## Cs2RbScF6, (110) thin film, roughly 13 angstroms thick, using the ordered phase's crystallographic axes, outermost fluorine atoms replaced by bromine
LDA results
ionization energy: 5.1 eV

## (100) CaBi2F8 surface [No. 139], 8.4 Å thick film
r²SCAN results
ionization energy: 8.6 eV

## (11-20) CaAg2S2 surface [No. 164], 6.2 Å thick film
HSE06 results
ionization energy: 5.3 eV

## (001) CsAuSe2S surface [No. 15], 14.1 Å thick film
HSE06 results
ionization energy: 5.4 eV

## (001) KGaH2 surface [No. 63], 18.0 Å thick film
r²SCAN results
ionization energy: 2.8 eV

## (11-20) CuPt-ordered Ga2PAs surface [No. 160], 7.8 Å thick film
LDA results
ionization energy: 5.3 eV

## (001) AgNO3 surface [No. 18], 20.4 Å thick film
TASK results
ionization energy: 6.5 eV

## Ag2GeSSe2 [Cmc21], (010) surface, 3.6 Å film
HSE06 results
ionization energy: 6.0 eV

## NiTeO4 [Imma], (110) surface, 4.3 Å film
HSE06 results
remark: not the ground state
ionization energy: 7.5 eV

## (010) Pb4SSeTe2 surface [No. 8], 4.4 Å thick film
sX-LDA results
ionization energy: 5.0 eV

## Mg2C3 [C2/m], (010) surface, 7.0 Å film
r2SCAN+rVV10 results
ionization energy: 4.2 eV

## (010) GaAl2B2N5 surface [No. 44], 14.3 Å thick film
mTASK results
ionization energy: 3.5 eV

## WMoTe4 [No. 35], 2D slab, 1 ML
r2SCAN+rVV10 results
ionization energy: 5.0 eV

## (100) CsCuBr3 surface [No. 139], 3.7 Å thick film
r²SCAN results
ionization energy: 5.8 eV

## (11-20) HfZr2SiC4 surface [No. 156], 8.6 Å thick film
r²SCAN results
ionization energy: 3.3 eV

## (110) BaHfWN4 surface [No. 11], 7.9 Å thick film
GGA-PBEsol results
ionization energy: 3.8 eV

## Si2GeSn [Fmm2], (110) surface, 13.0 Å film, hydrogen-capped
LDA results
ionization energy: 4.3 eV

## (110) tetragonal AgGaS2 surface, 12.0 Å thick film
r²SCAN results
ionization energy: 6.2 eV

## (11-20) ScBN2 surface [No. 156], 6.1 Å thick film
HSE06 results
ionization energy: 3.2 eV

## (100) Ca2ZrO4 surface [No. 55], 14.2 Å thick film
HSE06 results
ionization energy: 6.6 eV

## (001) monoclinic LaTaO4 surface [No. 14], 7.6 Å thick film
HSE06 results
ionization energy: 6.7 eV

## KRhSe2 [P-3m1], (10-10) surface, 16.5 Å film
GGA-PBEsol results
ionization energy: 3.6 eV

## AuPS2, sheet
HSE06 results
remark: doubtful
ionization energy: 5.4 eV

## Cs2ThI6 [Fm-3m], (111) surface, 13.7 Å film
HSE03 results
ionization energy: 6.5 eV